DFT results

formula  symmetry  case  theory  result
Li3SbAs2O9(11-20) slab  P-3, No. 147  -  r²SCAN+rVV10  semilocal ionisation energy 8.29 eV; semilocal electron affinity 4.31 eV
LuAu3O6  P-3m1  (0001) surface, slab: large  the study of adsorption in HSE06+D4 (starting from r²SCAN's structures)  adsorption energy of OH by HSE06+D4 2.31 eV
Zn2Be8PoTe9  P1  -  r²SCAN+rVV10  shear modulus 38 GPa; Young's modulus 93 GPa
In3Y6O2  I4/mmm, No. 139  -  r²SCAN+rVV10  volume 24 Å³ per atom
NaSnP  R3m  -  r²SCAN+rVV10  density 3.77 g/cm³; energy above competing phases 13 meV/atom; cohesive energy 3.10 eV/atom
Sn2MoLu3La3(21-30) slab  P-62m, No. 189  -  r²SCAN  surface energy 1.1 J/m²
CaCoSi2  R-3m  (0001) surface  RPBE  adsorption energy of N by RPBE -1.31 eV
Cd13Tl2Te16  P-4m2, No. 115  -  r²SCAN+rVV10  shear modulus 13 GPa; Young's modulus 35 GPa